DFT results

At the r2SCAN level, the point defect Ar_i in tausonite (strontium titanate) shows a net atomic charge of Ar from Bader analysis, defect charge state +2 of -0.02 e.